Computed values

cyclo[C(CHC)CH(O)CHCHCHCH]* + O* → cyclo[C(CHC)CH(O)CHCCHCH]* + OH* on Ru(10-11) / RPBE//rev-vdW-DF2 / activation barrier from the separately adsorbed reactants 1.55 eV
β-silicon nitride (P6_3/m), Au_Si center, net spin 2 μB at charge +1 and 1 μB at charge 0 / HISS + one-dimensional multiphonon theory with HSE06 coupling (remark: the spin is unsure; such values missed their lab check badly, and real capture can be far faster) / direct multiphonon capture cross-section at 300 K (hole capture at charge 0) 4.6e-15 cm²
clean amorphous HfO2 surface, reaction Hf(CF3COO)4* + 4 H* (on O) → Hf vacancy holding 4 H + Hf(CF3COO)4(g) at a top Hf atom (originally bonded to 5 O), 1.19 nm² cell / rev-vdW-DF2//r²SCAN+rVV10 (remark: not checked against measurements; a state may be metastable; crowded by its periodic images; one patch of a glass that a learned potential made) / desorption energy of the etch product 3.65 eV
amorphous ternary oxide containing gallium and zinc in a mole ratio of 5 to 1, Ga atom (bonded to 5 O at 1.85 to 2.09 Å), defect-free, quenched sample 2 / r²SCAN with semicore states (remark: such values missed their lab check; a learned potential made the glass) / quadrupole coupling C_Q of ⁷¹Ga -25.5 MHz
clean GaN(10-10), reaction Ga(CH3)3(g) → Ga(CH3)2* + CH3* (dissociative adsorption; Ga(CH3)2 goes to the N atom and CH3 to the Ga atom) at two top atoms that surface each other across a trough (bare Ga and bare N), 1.32 nm² cell / RPBE//r²SCAN+rVV10 (remark: not checked against measurements) / adsorption energy before reaction (negative if bound) -0.15 eV / reaction energy (from the separated reactants to the product) -0.66 eV
perovskite phase of BaZrO3, (001) film at +3% biaxial strain, space group Ima2, pseudocubic axes a ≤ b / PBEsol on r²SCAN+rVV10 geometries (remark: not checked against measurements; its symmetry isn't settled) / mean Born effective charge of Ba along a 2.73 e / mean Born effective charge of Ba along b 2.73 e / mean Born effective charge of Ba along c 2.72 e / mean Born effective charge of Zr along a 5.94 e / mean Born effective charge of Zr along b 5.94 e / mean Born effective charge of Zr along c 6.43 e
reaction RhCp(CO)2* + H* → Rh(CO)2* + CpH* on Rh(111) precovered with 12.7 H per nm², 1.57 nm² cell / rev-vdW-DF2 (remark: this method missed its lab check on clean surfaces' barriers; the barrier may be too high, as the path starts above the reactants' lowest state; the clean surface's value is doubtful; no saddle was found on the path; the clean surface's cell may differ in width) / energy of the proposed path's top less that on the clean surface, both relative to the gas 2.66 eV
bare Co(0001) surface, C atom (in C2H5S; bonded to 3 H and C) of reacted EtSH (split into C2H5S (on Co) and H (on Co)), coverage 1.19 per nm² / r²SCAN on r²SCAN+rVV10 geometries (remark: other products may be lower; the hole is probably overscreened in this small cell) / Bader charge of C (with the core hole, counting its charge) -1.12 e / adsorbate's gain of Bader electrons with the core hole (which overstates the charge transfer) 0.48